Calculated properties

Q: What does r²SCAN give for orthorhombic CaCu$_3$Ga$_5$ [Cmcm, no. 63]?
A: The reflectance at a wavelength of 450 nm is 65 %, the reflectance at a wavelength of 550 nm is 65 %, the reflectance at a wavelength of 633 nm is 66 % and the reflectance at a wavelength of 650 nm is 66 %.

Q: What does r²SCAN give for Y2ZnSi3 [Imm2]?
A: The mean interband ε″ (800–2500 nm) is 39.

Q: What does r²SCAN give for monoclinic Sr$_2$P$_2$S$_6$ [P2$_1$/c, no. 14]?
A: The bulk/shear modulus ratio is 1.91, the P-wave velocity V$_P$ is 4.30 km s⁻¹, the S-wave velocity V$_S$ is 2.38 km s⁻¹, the mean sound speed is 2.66 km s⁻¹, the Θ$_D$ is 273 K and the minimal lattice thermal conductivity (k$_{min}$) is 0.60 W/(m·K).

Task: estimate the r²SCAN result for tetragonal BaLaAu$_2$ [P4/mmm, no. 123].
Answer: Ba 5d PDOS at E$_F$ (states/eV/Ba atom) 1.14, La 5d PDOS at E$_F$ (states/eV/La atom) 1.15, La 4f PDOS at E$_F$ (states/eV/La atom) 0.18 and Au 5d PDOS at E$_F$ (states/eV/Au atom) 0.088

Q: What does r²SCAN give for cubic PrHg [Pm-3m, no. 221]?
A: The average partial charge on praseodymium by Bader partitioning is 1.29 e and the average partial charge on mercury by Bader partitioning is -1.29 e.

Task: estimate the r²SCAN result for rhombohedral Mg$_4$Ag$_3$Zn [R-3m, no. 166].
Answer: shortest Mg–Ag distance 2.85 angstrom and shortest Mg–Zn distance 2.85 angstrom

Task: estimate the r²SCAN result for orthorhombic YBi$_2$SbO$_8$ [Cmmm, no. 65].
Answer: CIELAB lightness L* 47, CIE a* -4, b* (CIELAB color) -4 and colour coordinate C* (CIELAB) 5

Task: estimate the r2SCAN+rVV10 result for C6H4N2O2S [P21/c].
Answer: principal component of the electric field gradient at the sulfur site 21.3 ×10²¹ V/m², EFG asymmetry (S) 0.53, absolute value of the nuclear quadrupole coupling constant of sulfur 35.8 MHz and highest pure quadrupole resonance frequency of sulfur 18.7 MHz

Task: estimate the r2SCAN+rVV10 result for cubic Au$_3$TaSe$_4$ [P-43m, no. 215].
Answer: pressure coefficient of the band gap dE_g/dP 64.8 meV/GPa, theoretical ∂E$_g$/∂(ln V) -2.26 eV, theoretical slope of the minimum direct gap vs. ln(V/V$_0$) 1.43 eV and bulk modulus −V(∂P/∂V) 34.9 GPa

Q: What does r2SCAN+rVV10 give for monoclinic C$_{14}$H$_{12}$N$_2$O$_6$ [P2$_1$/c, no. 14]?
A: The shortest C–H distance is 1.08 angstrom, the shortest O–N distance is 1.23 angstrom, the shortest C–O distance is 1.35 angstrom and the shortest C–C bond length is 1.38 angstrom.

Task: estimate the r²SCAN result for tetragonal La$_2$Pt$_4$Sb$_3$As [P-4m2, no. 115].
Answer: unscreened Drude plasma energy 3.83 eV, minimum unscreened plasma energy over polarizations 2.52 eV, energy of the lowest-lying plasmon 14.84 eV, solar absorptance α$_s$ (opaque) 46 %, visible transmittance T$_{vis}$ at a film thickness of 10 nm 27 % and hyperbolic window width 0.00 eV

Task: estimate the r²SCAN result for orthorhombic Ca$_3$Ir$_2$Al$_2$ [Pbcm, no. 57].
Answer: V/N 22.5 Å³/atom

Q: What does r²SCAN give for La3(SeO3)4F [P63mc]?
A: The V/N is 18.3 Å³/atom.

Q: What does r²SCAN give for orthorhombic Pr$_3$Cu$_4$Sn$_4$ [Immm, no. 71]?
A: The mean interband ε″ (800–2500 nm) is 22.

Q: What does r²SCAN give for La2NiPt6Ge [C2/m]?
A: The absolute value of the nuclear quadrupole coupling constant of nickel is 9.77 MHz, the highest pure quadrupole resonance frequency of nickel is 5.16 MHz, the principal component of the electric field gradient at the germanium site is -9.39 ×10²¹ V/m², the EFG asymmetry (Ge) is 0.07, the absolute value of the nuclear quadrupole coupling constant of germanium is 44.5 MHz and the highest pure quadrupole resonance frequency of germanium is 7.42 MHz.

Q: What does r2SCAN + SOC give for monoclinic AgCdO$_2$ [C2/m, no. 12]?
A: The spin splitting of the valence band is 0.00 meV, the k-linear spin-splitting coefficient of the valence band is 0.00 eV Å, the SOC-induced conduction-band spin splitting is 0.00 meV and the coefficient α of the linear-in-k spin splitting in the conduction band is 0.00 eV Å.

Task: estimate the HSE result for orthorhombic Ba$_4$MnTaO$_8$ [Cmmm, no. 65].
Answer: size of the largest magnetic moment inside any manganese atomic sphere 3.38 μ_B

Q: What does r2SCAN+rVV10 give for LaPdBi2 [P4/nmm]?
A: The average volume of lanthanum atoms by Bader partitioning is 23.1 Å3, the average volume of palladium atoms by Bader partitioning is 20.4 Å3 and the average volume of bismuth atoms by Bader partitioning is 32.4 Å3.

Q: What does r2SCAN+rVV10 give for monoclinic CeMgCl$_6$ [C2/m, no. 12]?
A: The average volume of cerium atoms by Bader partitioning is 17.7 Å3, the average volume of magnesium atoms by Bader partitioning is 5.5 Å3 and the average volume of chlorine atoms by Bader partitioning is 31.3 Å3.

Task: estimate the r2SCAN+rVV10 result for trigonal SrMg$_2$Bi$_2$ [P-3m1, no. 164].
Answer: theoretical E$_g$^dir 1.13 eV and bandgap calculated with spin–orbit coupling (SOC) 0.56 eV

Q: What does r²SCAN give for ScTaPt2Sn2 [Pmn21]?
A: The m$_h$* (∥ a) is 0.40 m₀, the hole effective mass along [001] is 0.99 m₀ and the hole effective mass along b is 7.4 m₀.

Task: estimate the r²SCAN result for tetragonal HoTiGe [P4/nmm, no. 129].
Answer: Ho 5d PDOS at E$_F$ (states/eV/Ho atom) 0.51, Ti 3d PDOS at E$_F$ (states/eV/Ti atom) 0.46, Ge 4s PDOS at E$_F$ (states/eV/Ge atom) 0.004 and Ge 4p PDOS at E$_F$ (states/eV/Ge atom) 0.096

Q: What does r²SCAN give for monoclinic Yb$_6$Cl$_{13}$ [C2/c, no. 15]?
A: The Yb 5d PDOS at E$_F$ (states/eV/Yb atom) is 0.009, the Yb 4f PDOS at E$_F$ (states/eV/Yb atom) is 3.39 and the Cl 3p PDOS at E$_F$ (states/eV/Cl atom) is 0.013.

Q: What does r2SCAN+rVV10 give for orthorhombic CsGdZnTe$_3$ [Cmcm, no. 63]?
A: The 5p orbital population per Cs atom (occupied states) is 6.0, the mean energy of the filled cesium 5p states measured from the valence band edge is -8.47 eV, the 5d orbital population per Gd atom (occupied states) is 1.9, the 4f orbital population per Gd atom (occupied states) is 7.1, the mean energy of the filled gadolinium 4f states measured from the valence band edge is -5.11 eV and the 3d orbital population per Zn atom (occupied states) is 10.

Q: What does r²SCAN give for orthorhombic YAlO$_3$ (yttrium orthoaluminate) [Cmcm, no. 63]?
A: The hole effective mass along [001] is 1.1 m₀, the hole effective mass along b is 1.6 m₀ and the m$_h$* (∥ a) is 1.9 m₀.

Task: estimate the r²SCAN result for the 193Ir Mössbauer parameters of tetragonal Sr$_2$Ir$_3$ZnSi$_4$ [P-4m2, no. 115].
Answer: average isomer shift relative to Ir metal 1.00 mm/s

Task: estimate the r²SCAN result for tetragonal BaNiRhAs$_2$ [I-4m2, no. 119].
Answer: E$_f$ -0.80 eV atom⁻¹

Q: What does r²SCAN give for cubic Y$_{12}$Pd$_6$In [Im-3, no. 204]?
A: The principal component of the electric field gradient at the yttrium site is -2.37 ×10²¹ V/m², the EFG asymmetry (Y) is 0.34, the principal component of the electric field gradient at the palladium site is -17.9 ×10²¹ V/m², the EFG asymmetry (Pd) is 0.79, the absolute value of the nuclear quadrupole coupling constant of palladium is 286 MHz and the highest pure quadrupole resonance frequency of palladium is 78.1 MHz.

Task: estimate the r²SCAN result for trigonal ZrW$_3$Fe$_8$ [P3m1, no. 156].
Answer: principal component of the electric field gradient at the zirconium site 0.17 ×10²¹ V/m², EFG asymmetry (Zr) 0.00, absolute value of the nuclear quadrupole coupling constant of zirconium 0.723 MHz and highest pure quadrupole resonance frequency of zirconium 0.217 MHz

Task: estimate the r²SCAN result for orthorhombic Ti$_{12}$Sn$_3$Bi [Pmmm, no. 47].
Answer: magnetic moment at the Bi site -0.04 μ_B

Q: What does r²SCAN give for orthorhombic NiCu$_6$Au$_5$ [Cmmm, no. 65]?
A: The ρλ figure of merit along the worst transport axis is 11.9 ×10⁻¹⁶ Ω m².

Q: What does r²SCAN give for Zn5Ga3 [Cmmm]?
A: The average volume of zinc atoms by Bader partitioning is 14.7 Å3 and the average volume of gallium atoms by Bader partitioning is 16.7 Å3.